Within r2SCAN meta-GGA, an O vacancy with added 2 F near the interface of SiO2 on the polar faces of 4H-SiC (model 3) (0.8 Å into the amorphous SiO2 from interface 1, the Si face, (0001), of 4H-SiC against SiO2) (remark: one site in one model; not checked against measurements) is found to have a ΔE_pass (molecular F₂ reference, E_F at 4H-SiC midgap, negative if exothermic) of -8.66 eV and a passivation reaction energy (negative if exothermic) from 2 HF, releasing H2 (Fermi level at mid-gap of 4H-SiC) of -3.02 eV.
A Si antisite on the Hf site next to N at the O position in zircon-type hafnium silicate (charge -2, spin 1/2, about C1 symmetry, nucleus: N with 2 Si at 1.65 to 1.68 Å and 1 Hf at 2.15 Å, part of the defect, 1.68 Å from the atom with the most spin) was studied in DD-PBE0 on HSE06 geometries (remark: the sign means little, as η is near 1), where its ¹⁴N NQCC equals -1.07 MHz.
Within LAK ΔSCF on r2SCAN geometries, an O atom (neighbours Ga at 1.85 Å (which has 4 O), Ga at 1.89 Å (4 O), Ga at 2.05 Å (5 O); 2.8 Å from the defect) at an O vacancy (charge +2; the missing O was bonded to 1 In and 2 Ga; nearest metals In at 2.1 Å, Ga at 2.2 Å, Ga at 2.4 Å, Ga at 3.0 Å and Ga at 3.7 Å) in In-Ga-O in the amorphous phase (In:Ga at. ratio 1:2) (remark: not checked against measurements; a learned potential made the glass; includes a lasting rearrangement of the glass; without the cell's charged background, about 0.2 eV higher per unit of positive charge) is found to have an O 1s core-level shift (CLS) from the mean O binding energy in the pristine film of 0.32 eV.
the reaction MoBr4* → MoBr3* + Br* on Si-terminated tetragonal MoSi2(112) precovered with 4.0 N(CH3)2 per nm² (1.24 nm² cell) was studied in harmonic transition-state theory on RPBE//rev-vdW-DF2 (remark: an adsorbed state may be short-lived; the surface itself rearranges; the layer rearranges into a higher form than its reference, and a lower one may exist; the path may rise further; only an estimate, as no saddle converged; may be too fast, as any rise to the separated fragments isn't counted; the reactant is unbound in this method, so this means little), where its decadic logarithm of the forward rate coefficient in s⁻¹ at 200 °C equals -29.5, its decadic logarithm of the forward rate coefficient in s⁻¹ at 300 °C equals -22.6 and its decadic logarithm of the forward rate coefficient in s⁻¹ at 400 °C equals -17.9.